DFT results

crystal, symmetry, method, result
Sn2Si3Ge5, R3m, HISS+SOC, calculated min. direct gap 0.401 eV
trigonal Br6InRbZn, "P312, no. 149", r²SCAN, length of lattice vector a 6.855 Å; c-axis lattice parameter 7.769 Å; mass per unit volume 3.914 g cm⁻³; ⟨dNN⟩ 2.726 Å